Calculated properties

Formula	Case	Functional	Remark	Log10 of the rate constant of crossing the barrier in s⁻¹ (from the adsorbed state, 800 °C)	Log10 of the rate constant of crossing the barrier in s⁻¹ (from the adsorbed state, 1000 °C)
hydrogen-covered (111) surface of silicon	reaction BCl3(g) + H* → BCl2* + HCl(g) (exchange with a surface group; the two bonds swap partners) at a surface Si atom, cell area 1.15 nm²	transition-state theory on HSE06-D3(BJ)//r2SCAN+rVV10	not checked against measurements	5.1	6.3
otherwise hydrogen-covered silicon (110) surface	reaction SiH3CH3(g) → SiH2CH3* + H* (dissociative adsorption) at two bonded surface atoms (bare Ge and bare Ge), 1.25 nm² supercell	transition-state theory on HSE06-D3(BJ)//r2SCAN+rVV10 with a ωB97M-V cluster correction	r2SCAN+rVV10 missed its lab check on barriers	8.1	8.7